Computed values

Crystal & System & Theory & Remark & Change in specific resistance relative to the clean grain boundary [fΩ m²] & Specific resistance (resistance × area) [fΩ m²] & Electron reflection coefficient R (mean) [%] & Areal Landauer conductance [×10¹⁵ S/m²] \\
\hline
Ta at the coherent Σ3 (112)[1-10] twin STGB of Mo (bcc) & substituting for Mo, 8.22 solute atoms per nm² & r2SCAN + Landauer transport & this method missed its lab check on pure metals' clean boundaries; the solute hardly binds there; the solute's site lies off the boundary plane; may not be converged & 0.243 & 0.904 & 52.0 & 0.5750 \\
interstitial F atom at the asymmetric Σ75 interface joining (3 -4 0) and (2 -11 10) faces of fcc Cu grains, 52.2° misorientation & site ranked 21 of 62 from the most stable by a learned potential, 1.04 solute atoms per nm² & LAK + Landauer transport & the same calculation in r2SCAN missed its lab check on pure metals' clean boundaries; the solute changed the boundary's structure; may depend on the cell's size & 0.049 & 0.251 & 22.6 & 0.9022 \\